r²SCAN+U+rVV10 predicts that CsBaFe2Br8 (P1) has an abs(CQ) for Ba of 27.9 MHz and a highest nuclear quadrupole resonance frequency of barium of 14.8 MHz. r2SCAN predicts that TaNiGe (Pnma) has an abs(CQ) for Ni of 8.43 MHz, a highest nuclear quadrupole resonance frequency of nickel of 4.36 MHz, a germanium electric field gradient (Vzz) of 4.64 ×10²¹ V/m², an EFG asymmetry (Ge) of 0.02, an abs(CQ) for Ge of 22.0 MHz and a highest nuclear quadrupole resonance frequency of germanium of 3.67 MHz. r²SCAN+U predicts that Na2Cu(SeO4)2 (P-1) has an abs(CQ) for Cu of 58.7 MHz, a highest nuclear quadrupole resonance frequency of copper of 29.4 MHz, a selenium electric field gradient (Vzz) of -5.55 ×10²¹ V/m² and an EFG asymmetry (Se) of 0.77. r2SCAN predicts that Ba2Zn3Al4Ge (P-4m2) has an abs(CQ) for Ge of 39.0 MHz and a highest nuclear quadrupole resonance frequency of germanium of 6.50 MHz. r2SCAN gives Ba2Cu(PO4)2 (C2/m) an abs(CQ) for Cu of 35.2 MHz, a highest nuclear quadrupole resonance frequency of copper of 17.6 MHz, a phosphorus electric field gradient (Vzz) of -1.86 ×10²¹ V/m² and an EFG asymmetry (P) of 0.89. r2SCAN predicts that NiCu2Au (Pmmm) has an abs(CQ) for Cu of 1.91 MHz and a highest nuclear quadrupole resonance frequency of copper of 0.955 MHz. r2SCAN gives MgCoZn12 (C2/m) an abs(CQ) for Co of 17.6 MHz and a highest nuclear quadrupole resonance frequency of cobalt of 3.64 MHz. r2SCAN gives Sc4BBr3Cl2 (C2/m) an abs(CQ) for Cl of 1.70 MHz and a highest nuclear quadrupole resonance frequency of chlorine of 0.870 MHz. r²SCAN+U predicts that SrCoPaO5 (C2/c) has an abs(CQ) for Co of 155 MHz and a highest nuclear quadrupole resonance frequency of cobalt of 31.9 MHz. r²SCAN+rVV10 gives BiInAl2Se6 (C2/c) an abs(CQ) for In of 204 MHz, a highest nuclear quadrupole resonance frequency of indium of 34.0 MHz, an aluminum electric field gradient (Vzz) of -0.56 ×10²¹ V/m², an EFG asymmetry (Al) of 0.74, an abs(CQ) for Al of 1.97 MHz and a highest nuclear quadrupole resonance frequency of aluminum of 0.544 MHz. r2SCAN predicts that ZnZrO3 (R-3c) has an abs(CQ) for Zr of 3.40 MHz, a highest nuclear quadrupole resonance frequency of zirconium of 1.02 MHz, an oxygen electric field gradient (Vzz) of 4.26 ×10²¹ V/m², an EFG asymmetry (O) of 0.19, an abs(CQ) for O of 2.64 MHz and a highest nuclear quadrupole resonance frequency of oxygen of 0.785 MHz. r²SCAN+rVV10 gives Na2Li2TiSe4 (I-42m) an abs(CQ) for Li of 0.054 MHz, a highest nuclear quadrupole resonance frequency of lithium of 0.028 MHz, a titanium electric field gradient (Vzz) of 0.83 ×10²¹ V/m², an EFG asymmetry (Ti) of 0.00, an abs(CQ) for Ti of 4.98 MHz and a highest nuclear quadrupole resonance frequency of titanium of 1.07 MHz. r²SCAN+U gives NaCoPaO4 (Imma) an abs(CQ) for Co of 79.1 MHz and a highest nuclear quadrupole resonance frequency of cobalt of 15.3 MHz. r2SCAN gives BiIrS (Pca21) an abs(CQ) for S of 1.41 MHz and a highest nuclear quadrupole resonance frequency of sulfur of 0.745 MHz. r²SCAN+U predicts that CrVW2O8 (Cmmm) has an abs(CQ) for V of 9.96 MHz, a highest nuclear quadrupole resonance frequency of vanadium of 2.01 MHz, a tungsten electric field gradient (Vzz) of 11.9 ×10²¹ V/m² and an EFG asymmetry (W) of 0.11. r2SCAN predicts that SrCu6Ge2 (P4/mmm) has an abs(CQ) for Ge of 41.2 MHz and a highest nuclear quadrupole resonance frequency of germanium of 6.87 MHz.